Calculated properties

- MgZn5O6 (C2/m, #12), (100) face, thickness t = 19.1 Å: r2SCAN+D4 IP 5.2 eV
- Hf2CN4 (P-3m1, #164), (10-11) face, thickness t = 5.7 Å: DFT-r2SCAN IP 5.8 eV
- Ba2CdB2O6 (C2/m), (100) surface, 8.5 Å film: DFT-PBEsol IP 4.2 eV
- lead sulfide (PbS) (P6_3/mmc, #194), (11-20) face, thickness t = 8.1 Å: DFT-r2SCAN IP 4.7 eV; vs lab value: PbS (Fm-3m): ionisation energy 5 eV (photoemission threshold)
- LiInI4O12, Ge dopant on an I site (Ge_I) (site 2 of 2) in a sheet, substitution level 1/8: DFT-r2SCAN (remark: doubtful) IP 7.3 eV
- ordered Mg0.4Hg0.2Zn0.4Se (R3m, #160), (11-20) face, thickness t = 8.3 Å: HSE03 IP 6.2 eV
- CdC4N2H4Cl2 (C2/m, #12), (100) face, thickness t = 11.5 Å: DFT-r2SCAN IP 6.8 eV
- rocksalt lead telluride, (110) face, thickness t = 6.8 Å: DFT-r2SCAN IP 4.5 eV; vs lab value: PbTe (Fm-3m): ionisation energy 5 eV (sum of gap and electron affinity)
- monoclinic zinc molybdate, (001) face, thickness t = 9.7 Å: r2SCAN+rVV10 IP 8.1 eV
- CsCu5Se3 (Pmma, #51), (100) face, thickness t = 9.9 Å: DFT-PBEsol IP 4.0 eV
- BiAsSe3 (R3m, #160), 2D form, layer count 3: HISS (remark: doubtful) IP 6.0 eV
- In3Ga2As3Sb2 (Imm2), (100) surface, 4.3 Å film: DFT-r2SCAN IP 4.9 eV
- Rh2O3(II)-type gallium oxide, (010) face, thickness t = 5.0 Å: DFT-r2SCAN IP 6.8 eV
- Cs2CaCdI6, (10-10) thin film, t ≈ 7 Å, outermost I atoms replaced with Cl: HISS IP 6.3 eV
- ordered Cd0.75Zn0.25S0.5Te0.5 (P3m1, #156), (11-20) face, thickness t = 10.7 Å: DFT (LDA) IP 5.6 eV
- CaMgSb (I4/mmm, #139), (100) face, thickness t = 4.4 Å: DFT-HSE06 IP 3.6 eV